Relaxed structures from a DFT study of Li on Ga's site at the threading edge (a-type) dislocation in GaN (P63mc)

They can include metastable forms and reference structures, such as a clean host or a free molecule. Learned potentials proposed many of the starting structures, and made any amorphous part.

The defect in the dipole's cell (Ga339LiN340, charge +2, net moment 2 μB), relaxed in r2SCAN:
680
Lattice="27.1075 0 -0.0001 1.6682 27.6389 -0.0003 0 0 10.3674" pbc="T T T"
Ga 19.481 0.198 0.003
Ga 22.841 0.235 0.002
Ga 16.119 0.286 0.003
Ga 26.238 0.378 0.001
Ga 2.54 0.547 0.001
Ga 12.718 0.476 0.002
Ga 5.942 0.683 0.001
Ga 9.315 0.657 0.002
Ga 14.495 3.055 -0.001
Ga 11.092 3.257 0
Ga 7.633 3.443 0.002
Ga 11.91 8.76 -0.001
Ga 9.151 14.653 -0.001
Ga 1.439 17.229 0.001
Ga 13.772 17.236 0.002
Ga 4.506 17.379 0
Ga 7.611 17.431 0
Ga 10.713 17.382 0.001
Ga 18.6 19.738 0.023
Ga 23.706 19.721 0.022
Ga 26.806 19.939 0.002
Ga 15.503 19.96 0.004
Ga 2.843 20.084 0
Ga 12.37 20.1 0.001
Ga 6.02 20.167 -0.001
Ga 9.203 20.172 0
Ga 24.699 22.526 0
Ga 17.588 22.557 0.002
Ga 28.099 22.717 0.001
Ga 4.32 22.846 0
Ga 14.205 22.758 0.002
Ga 7.614 22.901 0
Ga 10.899 22.872 0
Ga 19.437 25.142 0.011
Ga 22.847 25.12 0.01
Ga 16.015 25.34 0.005
Ga 26.275 25.281 0.004
Ga 2.572 25.453 0.002
Ga 12.626 25.524 0.002
Ga 5.944 25.58 0
Ga 9.283 25.609 0.001
Ga 21.135 22.36 0.053
N 21.157 19.365 1.656
N 18.018 8.42 1.944
N 21.158 8.373 1.943
N 24.302 8.425 1.943
N 14.919 8.561 1.945
N 27.412 8.573 1.943
N 3.328 8.8 1.937
N 11.9 8.778 1.94
N 6.138 9.198 1.893
N 9.088 9.176 1.896
N 19.623 11.163 1.933
N 22.694 11.163 1.933
N 16.582 11.303 1.937
N 25.74 11.304 1.936
N 1.627 11.539 1.938
N 13.592 11.53 1.94
N 4.561 11.833 1.926
N 10.662 11.819 1.928
N 7.616 11.947 1.924
N 21.157 13.903 1.917
N 18.146 14.027 1.926
N 24.171 14.02 1.925
N 15.179 14.288 1.939
N 27.141 14.285 1.937
N 3.015 14.528 1.936
N 12.203 14.524 1.937
N 6.068 14.664 1.935
N 9.158 14.663 1.935
N 19.682 16.706 1.903
N 22.632 16.694 1.901
N 16.765 17.04 1.936
N 25.549 17.026 1.934
N 1.44 17.246 1.941
N 13.771 17.254 1.942
N 4.504 17.386 1.941
N 7.612 17.434 1.942
N 10.716 17.39 1.942
N 18.455 19.789 1.944
N 23.854 19.771 1.943
N 26.856 19.948 1.939
N 15.453 19.971 1.942
N 2.86 20.083 1.945
N 12.353 20.102 1.947
N 6.023 20.162 1.947
N 9.198 20.169 1.948
N 19.481 0.168 1.969
N 22.834 0.199 1.968
N 16.126 0.252 1.971
N 26.235 0.342 1.965
N 12.723 0.445 1.969
N 2.537 0.514 1.966
N 9.317 0.637 1.973
N 5.942 0.663 1.972
N 17.838 2.915 1.962
N 21.153 2.887 1.961
N 24.485 2.945 1.961
N 14.496 3.03 1.965
N 0.753 3.082 1.962
N 11.094 3.23 1.971
N 4.171 3.269 1.969
N 7.635 3.439 1.984
N 19.525 5.62 1.954
N 22.789 5.627 1.954
N 16.259 5.694 1.958
N 26.073 5.714 1.956
N 12.956 5.847 1.965
N 2.293 5.877 1.963
N 9.553 6.12 1.978
N 5.709 6.151 1.976
N 21.138 22.26 2.017
N 17.567 22.543 1.969
N 24.724 22.511 1.967
N 14.198 22.74 1.963
N 28.108 22.694 1.96
N 4.322 22.826 1.957
N 7.613 22.885 1.957
N 10.896 22.856 1.959
N 19.448 25.097 1.982
N 22.838 25.074 1.981
N 26.274 25.248 1.968
N 16.018 25.31 1.97
N 2.57 25.42 1.963
N 12.629 25.5 1.967
N 5.942 25.555 1.964
N 9.283 25.588 1.965
Ga 19.736 18.506 2.525
Ga 22.571 18.491 2.523
Ga 19.49 2.021 2.593
Ga 22.827 2.05 2.592
Ga 16.149 2.104 2.593
Ga 26.199 2.18 2.593
Ga 12.761 2.29 2.596
Ga 2.495 2.352 2.595
Ga 5.926 2.52 2.6
Ga 9.336 2.495 2.6
Ga 21.158 4.729 2.589
Ga 17.877 4.757 2.59
Ga 24.447 4.784 2.59
Ga 0.663 4.914 2.591
Ga 14.577 4.87 2.592
Ga 4.055 5.101 2.598
Ga 11.203 5.067 2.599
Ga 7.644 5.298 2.638
Ga 16.424 7.531 2.591
Ga 19.574 7.458 2.589
Ga 22.744 7.464 2.588
Ga 25.903 7.548 2.589
Ga 1.905 7.695 2.591
Ga 13.324 7.671 2.592
Ga 4.913 7.9 2.59
Ga 10.314 7.878 2.592
Ga 21.158 10.202 2.586
Ga 18.064 10.252 2.588
Ga 24.255 10.257 2.588
Ga 15.018 10.402 2.59
Ga 27.309 10.412 2.589
Ga 3.195 10.642 2.589
Ga 12.028 10.624 2.59
Ga 6.113 10.992 2.593
Ga 9.11 10.976 2.593
Ga 19.62 12.982 2.582
Ga 22.693 12.981 2.582
Ga 16.591 13.135 2.586
Ga 25.729 13.134 2.585
Ga 1.601 13.384 2.587
Ga 13.616 13.378 2.588
Ga 4.575 13.649 2.591
Ga 10.645 13.639 2.592
Ga 7.613 13.753 2.592
Ga 21.154 15.699 2.568
Ga 18.133 15.843 2.575
Ga 24.181 15.833 2.575
Ga 15.196 16.133 2.587
Ga 27.122 16.127 2.586
Ga 3.012 16.357 2.59
Ga 12.204 16.356 2.591
Ga 6.07 16.487 2.591
Ga 9.153 16.486 2.591
Ga 16.877 18.88 2.591
Ga 25.431 18.862 2.589
Ga 1.349 19.08 2.588
Ga 13.858 19.091 2.59
Ga 4.463 19.217 2.589
Ga 10.756 19.222 2.59
Ga 7.612 19.265 2.589
Ga 19.182 21.525 2.596
Ga 23.11 21.502 2.597
Ga 15.806 21.783 2.586
Ga 26.491 21.754 2.585
Ga 2.702 21.909 2.587
Ga 12.508 21.931 2.588
Ga 5.983 21.994 2.588
Ga 9.244 22.002 2.589
Ga 21.14 24.17 2.603
Ga 24.607 24.345 2.593
Ga 17.677 24.381 2.593
Ga 28.021 24.524 2.591
Ga 14.277 24.578 2.592
Ga 4.285 24.661 2.59
Ga 7.617 24.723 2.591
Ga 10.934 24.695 2.592
Ga 22.827 26.946 2.595
Ga 19.461 26.97 2.595
Ga 26.234 27.089 2.593
Ga 16.054 27.157 2.594
Ga 2.535 27.256 2.593
Ga 12.653 27.347 2.594
Ga 5.932 27.399 2.593
Ga 9.291 27.436 2.594
Ga 7.606 8.443 2.718
N 19.687 18.467 4.447
N 22.622 18.45 4.445
N 21.158 4.746 4.547
N 17.877 4.774 4.549
N 24.448 4.806 4.547
N 16.426 7.529 4.536
N 19.575 7.462 4.536
N 22.744 7.47 4.536
N 25.901 7.55 4.534
N 1.899 7.689 4.531
N 13.33 7.663 4.533
N 4.898 7.884 4.522
N 10.327 7.861 4.525
N 7.604 8.158 4.514
N 18.057 10.243 4.529
N 21.158 10.198 4.528
N 24.262 10.249 4.528
N 15.005 10.382 4.532
N 27.321 10.394 4.53
N 3.21 10.622 4.529
N 12.012 10.602 4.531
N 6.129 10.946 4.51
N 9.092 10.929 4.512
N 19.612 12.97 4.518
N 22.701 12.97 4.518
N 16.571 13.113 4.525
N 25.749 13.114 4.524
N 1.62 13.36 4.53
N 13.597 13.352 4.531
N 4.592 13.623 4.524
N 10.628 13.611 4.526
N 7.612 13.729 4.522
N 21.153 15.685 4.494
N 18.109 15.817 4.508
N 24.204 15.808 4.506
N 15.184 16.11 4.532
N 27.134 16.106 4.53
N 3.022 16.338 4.532
N 12.193 16.335 4.533
N 6.074 16.472 4.531
N 9.148 16.47 4.531
N 25.43 18.842 4.53
N 16.878 18.86 4.533
N 1.347 19.068 4.539
N 13.861 19.077 4.54
N 4.463 19.211 4.539
N 10.757 19.214 4.54
N 7.612 19.261 4.539
N 5.982 22.005 4.548
N 9.247 22.011 4.549
N 19.489 2.043 4.556
N 16.144 2.131 4.558
N 22.83 2.076 4.555
N 26.202 2.214 4.554
N 12.755 2.324 4.561
N 2.499 2.389 4.559
N 5.929 2.549 4.57
N 9.331 2.524 4.571
N 0.662 4.941 4.55
N 14.576 4.892 4.552
N 4.057 5.135 4.562
N 11.199 5.099 4.564
N 7.638 5.319 4.597
N 19.218 21.524 4.574
N 23.067 21.499 4.573
N 15.82 21.788 4.56
N 26.475 21.762 4.558
N 2.696 21.921 4.551
N 12.515 21.939 4.552
N 21.138 24.194 4.578
N 17.678 24.404 4.565
N 24.602 24.369 4.563
N 14.277 24.601 4.559
N 28.019 24.553 4.556
N 4.286 24.687 4.554
N 7.618 24.744 4.554
N 10.935 24.716 4.555
N 19.456 26.994 4.565
N 22.83 26.97 4.564
N 26.236 27.121 4.558
N 16.049 27.188 4.561
N 2.538 27.292 4.557
N 5.936 27.43 4.559
N 12.649 27.377 4.562
N 9.291 27.462 4.561
Ga 19.481 0.197 5.187
Ga 22.84 0.234 5.185
Ga 16.119 0.285 5.186
Ga 26.239 0.379 5.185
Ga 2.54 0.548 5.185
Ga 12.717 0.477 5.186
Ga 5.942 0.684 5.185
Ga 9.314 0.658 5.186
Ga 17.838 2.937 5.182
Ga 21.155 2.909 5.182
Ga 24.487 2.972 5.181
Ga 0.752 3.111 5.182
Ga 14.495 3.055 5.183
Ga 4.17 3.298 5.182
Ga 11.092 3.258 5.183
Ga 7.633 3.443 5.185
Ga 19.528 5.63 5.178
Ga 22.788 5.638 5.178
Ga 16.265 5.701 5.178
Ga 26.067 5.724 5.177
Ga 2.284 5.883 5.175
Ga 12.964 5.85 5.176
Ga 9.549 6.125 5.176
Ga 5.712 6.158 5.174
Ga 18.02 8.412 5.179
Ga 21.158 8.369 5.178
Ga 24.3 8.419 5.178
Ga 14.924 8.546 5.181
Ga 27.406 8.56 5.18
Ga 3.317 8.784 5.181
Ga 11.91 8.759 5.183
Ga 9.058 9.133 5.172
Ga 6.165 9.155 5.17
Ga 19.619 11.149 5.177
Ga 22.697 11.15 5.177
Ga 16.573 11.283 5.18
Ga 25.749 11.284 5.179
Ga 1.634 11.518 5.179
Ga 13.585 11.508 5.18
Ga 4.577 11.813 5.179
Ga 10.645 11.797 5.18
Ga 7.615 11.933 5.18
Ga 21.156 13.883 5.171
Ga 18.13 14 5.177
Ga 24.187 13.993 5.176
Ga 15.162 14.262 5.178
Ga 27.158 14.26 5.177
Ga 3.031 14.509 5.181
Ga 12.186 14.504 5.182
Ga 6.074 14.655 5.182
Ga 9.15 14.653 5.183
Ga 19.663 16.663 5.156
Ga 22.65 16.652 5.155
Ga 16.751 17.013 5.181
Ga 25.563 16.999 5.18
Ga 1.451 17.229 5.183
Ga 13.76 17.236 5.184
Ga 4.51 17.379 5.184
Ga 7.611 17.431 5.184
Ga 10.709 17.382 5.185
Ga 23.841 19.737 5.168
Ga 18.468 19.756 5.17
Ga 26.852 19.941 5.187
Ga 15.457 19.963 5.188
Ga 2.859 20.086 5.185
Ga 12.353 20.102 5.186
Ga 6.024 20.168 5.184
Ga 9.198 20.174 5.184
Ga 21.131 22.34 5.231
Ga 24.719 22.54 5.198
Ga 17.568 22.571 5.199
Ga 28.107 22.721 5.185
Ga 4.323 22.848 5.184
Ga 14.197 22.762 5.186
Ga 7.614 22.903 5.183
Ga 10.896 22.874 5.184
Ga 19.436 25.139 5.194
Ga 22.848 25.116 5.194
Ga 16.011 25.344 5.19
Ga 26.279 25.285 5.189
Ga 2.574 25.455 5.186
Ga 12.625 25.526 5.186
Ga 5.944 25.582 5.184
Ga 9.282 25.61 5.185
Ga 21.159 19.184 5.285
N 26.234 0.341 7.149
N 2.537 0.513 7.15
N 17.837 2.916 7.146
N 21.154 2.888 7.145
N 24.486 2.946 7.144
N 14.495 3.031 7.149
N 0.753 3.082 7.146
N 19.525 5.621 7.138
N 22.789 5.628 7.137
N 16.259 5.694 7.141
N 26.073 5.714 7.14
N 12.955 5.847 7.148
N 2.293 5.876 7.146
N 18.018 8.42 7.128
N 21.158 8.372 7.126
N 24.302 8.425 7.127
N 14.919 8.561 7.129
N 27.412 8.573 7.127
N 3.328 8.8 7.121
N 11.9 8.778 7.124
N 6.138 9.198 7.077
N 9.088 9.177 7.08
N 19.623 11.163 7.116
N 22.694 11.162 7.116
N 16.582 11.303 7.121
N 25.74 11.304 7.12
N 1.627 11.539 7.122
N 13.592 11.53 7.123
N 4.561 11.834 7.11
N 10.662 11.82 7.111
N 7.616 11.948 7.108
N 21.157 13.9 7.098
N 18.147 14.027 7.111
N 24.17 14.019 7.109
N 15.18 14.288 7.122
N 27.141 14.285 7.121
N 3.014 14.528 7.119
N 12.204 14.525 7.121
N 6.068 14.665 7.119
N 9.158 14.663 7.119
N 19.685 16.705 7.072
N 22.629 16.692 7.07
N 16.771 17.039 7.123
N 25.544 17.024 7.121
N 1.437 17.246 7.124
N 13.775 17.254 7.126
N 4.503 17.386 7.125
N 7.612 17.435 7.126
N 10.717 17.39 7.126
N 21.162 19.495 7.074
N 18.478 19.777 7.107
N 23.833 19.758 7.104
N 26.841 19.944 7.131
N 15.469 19.968 7.133
N 2.854 20.082 7.132
N 12.359 20.101 7.133
N 6.022 20.161 7.132
N 9.2 20.168 7.133
N 14.202 22.737 7.147
N 28.103 22.691 7.144
N 4.321 22.825 7.141
N 7.613 22.884 7.141
N 10.898 22.855 7.143
N 2.569 25.419 7.147
N 5.941 25.555 7.148
N 9.283 25.587 7.149
N 19.481 0.171 7.153
N 22.836 0.203 7.151
N 16.124 0.256 7.153
N 12.723 0.444 7.153
N 9.317 0.637 7.157
N 5.942 0.662 7.156
N 11.094 3.23 7.154
N 4.171 3.269 7.153
N 7.635 3.439 7.168
N 9.553 6.12 7.162
N 5.709 6.151 7.16
N 21.136 22.324 7.188
N 17.581 22.534 7.161
N 24.707 22.501 7.16
N 19.443 25.111 7.164
N 22.842 25.087 7.163
N 26.272 25.245 7.152
N 16.02 25.308 7.155
N 12.63 25.499 7.151
Ga 19.49 2.023 7.776
Ga 16.147 2.107 7.777
Ga 22.828 2.052 7.776
Ga 26.199 2.179 7.777
Ga 12.761 2.29 7.78
Ga 2.495 2.351 7.779
Ga 5.926 2.52 7.783
Ga 9.336 2.495 7.784
Ga 21.158 4.729 7.773
Ga 17.877 4.758 7.774
Ga 24.448 4.785 7.773
Ga 0.663 4.914 7.775
Ga 14.576 4.871 7.776
Ga 4.056 5.101 7.782
Ga 11.203 5.067 7.783
Ga 7.644 5.298 7.822
Ga 16.424 7.531 7.774
Ga 19.574 7.458 7.773
Ga 22.744 7.465 7.772
Ga 25.903 7.548 7.773
Ga 1.905 7.695 7.774
Ga 13.324 7.671 7.776
Ga 4.913 7.9 7.774
Ga 10.314 7.878 7.776
Ga 21.158 10.202 7.77
Ga 18.065 10.252 7.772
Ga 24.255 10.256 7.771
Ga 15.018 10.402 7.774
Ga 27.309 10.412 7.773
Ga 3.195 10.642 7.773
Ga 12.028 10.625 7.774
Ga 6.113 10.992 7.776
Ga 9.111 10.976 7.777
Ga 19.621 12.98 7.766
Ga 22.693 12.979 7.766
Ga 16.591 13.135 7.771
Ga 25.729 13.134 7.77
Ga 1.601 13.384 7.771
Ga 13.616 13.378 7.772
Ga 4.575 13.65 7.775
Ga 10.645 13.639 7.776
Ga 7.613 13.753 7.776
Ga 21.154 15.695 7.754
Ga 18.14 15.841 7.768
Ga 24.174 15.83 7.767
Ga 15.2 16.132 7.772
Ga 27.119 16.126 7.771
Ga 3.01 16.357 7.774
Ga 12.206 16.356 7.775
Ga 6.069 16.487 7.775
Ga 9.153 16.486 7.775
Ga 19.732 18.484 7.771
Ga 22.58 18.467 7.77
Ga 16.896 18.875 7.783
Ga 25.414 18.856 7.782
Ga 1.341 19.078 7.776
Ga 13.867 19.089 7.777
Ga 4.46 19.216 7.774
Ga 10.759 19.221 7.775
Ga 7.612 19.265 7.774
Ga 19.239 21.517 7.767
Ga 23.044 21.491 7.765
Ga 15.817 21.784 7.773
Ga 26.479 21.755 7.771
Ga 2.699 21.909 7.772
Ga 12.512 21.931 7.773
Ga 5.982 21.993 7.772
Ga 9.245 22.002 7.773
Ga 21.139 24.198 7.781
Ga 24.6 24.341 7.778
Ga 17.682 24.378 7.779
Ga 28.018 24.522 7.775
Ga 14.279 24.576 7.776
Ga 4.284 24.66 7.775
Ga 7.617 24.722 7.775
Ga 10.935 24.694 7.776
Ga 19.458 26.978 7.779
Ga 22.831 26.953 7.778
Ga 26.233 27.087 7.777
Ga 16.055 27.156 7.778
Ga 2.534 27.255 7.777
Ga 12.654 27.347 7.778
Ga 5.932 27.399 7.777
Ga 9.291 27.435 7.778
Ga 7.606 8.444 7.902
N 19.776 18.439 9.644
N 22.532 18.424 9.642
N 19.489 2.044 9.74
N 16.143 2.131 9.742
N 22.831 2.077 9.739
N 26.202 2.212 9.738
N 12.755 2.323 9.745
N 2.499 2.388 9.743
N 21.158 4.746 9.731
N 17.877 4.774 9.732
N 24.448 4.806 9.731
N 0.662 4.941 9.734
N 14.576 4.892 9.736
N 4.057 5.135 9.745
N 11.199 5.099 9.747
N 16.425 7.529 9.72
N 19.574 7.461 9.72
N 22.745 7.469 9.719
N 25.902 7.55 9.718
N 1.898 7.69 9.715
N 13.33 7.664 9.717
N 4.897 7.885 9.706
N 10.327 7.862 9.709
N 7.604 8.159 9.698
N 18.057 10.241 9.713
N 21.158 10.195 9.711
N 24.263 10.247 9.712
N 15.007 10.384 9.715
N 27.32 10.396 9.714
N 3.208 10.623 9.713
N 12.013 10.603 9.715
N 6.129 10.947 9.694
N 9.093 10.93 9.696
N 19.612 12.963 9.701
N 22.701 12.963 9.701
N 16.577 13.117 9.709
N 25.743 13.117 9.708
N 1.616 13.363 9.714
N 13.601 13.355 9.715
N 4.59 13.625 9.708
N 10.63 13.613 9.709
N 7.612 13.73 9.706
N 21.153 15.663 9.676
N 18.137 15.822 9.698
N 24.176 15.812 9.697
N 15.2 16.114 9.716
N 27.117 16.11 9.714
N 3.014 16.341 9.716
N 12.202 16.337 9.717
N 6.071 16.473 9.715
N 9.151 16.471 9.715
N 25.348 18.847 9.722
N 16.959 18.863 9.724
N 1.314 19.068 9.724
N 13.893 19.077 9.725
N 4.452 19.211 9.723
N 10.768 19.214 9.724
N 7.613 19.261 9.723
N 15.833 21.787 9.742
N 26.462 21.761 9.74
N 2.69 21.919 9.735
N 12.521 21.937 9.736
N 5.98 22.003 9.732
N 9.248 22.01 9.733
N 17.684 24.399 9.749
N 24.596 24.364 9.747
N 28.016 24.55 9.74
N 14.28 24.598 9.742
N 4.285 24.685 9.738
N 7.619 24.742 9.738
N 10.936 24.714 9.739
N 19.455 26.998 9.75
N 22.831 26.974 9.748
N 26.235 27.119 9.742
N 16.05 27.185 9.745
N 2.537 27.29 9.74
N 5.936 27.429 9.743
N 12.649 27.375 9.745
N 9.291 27.461 9.745
N 5.929 2.548 9.754
N 9.331 2.523 9.754
N 7.638 5.319 9.781
N 19.265 21.522 9.754
N 23.017 21.5 9.752
N 21.138 24.21 9.767
Li 21.162 19.717 10.13
Ga 19.705 16.698 10.349
Ga 22.609 16.685 10.349
Ga 17.838 2.937 10.366
Ga 21.155 2.909 10.366
Ga 24.487 2.972 10.365
Ga 0.752 3.111 10.365
Ga 4.17 3.298 10.366
Ga 19.528 5.629 10.362
Ga 22.788 5.638 10.361
Ga 16.265 5.701 10.362
Ga 26.068 5.724 10.36
Ga 2.283 5.883 10.358
Ga 12.964 5.851 10.36
Ga 9.549 6.125 10.359
Ga 5.712 6.159 10.358
Ga 18.02 8.411 10.363
Ga 21.158 8.367 10.361
Ga 24.301 8.418 10.362
Ga 14.925 8.547 10.365
Ga 27.406 8.561 10.363
Ga 3.316 8.784 10.365
Ga 9.058 9.133 10.355
Ga 6.164 9.156 10.354
Ga 19.619 11.146 10.361
Ga 22.697 11.146 10.361
Ga 16.575 11.285 10.363
Ga 25.746 11.287 10.362
Ga 1.632 11.52 10.362
Ga 13.586 11.509 10.364
Ga 4.576 11.814 10.363
Ga 10.646 11.798 10.363
Ga 7.615 11.934 10.364
Ga 21.156 13.876 10.356
Ga 18.14 14.005 10.36
Ga 24.177 13.999 10.359
Ga 15.168 14.264 10.363
Ga 27.152 14.263 10.362
Ga 3.028 14.51 10.365
Ga 12.189 14.505 10.366
Ga 6.073 14.656 10.366
Ga 16.777 17.012 10.363
Ga 25.537 17 10.362
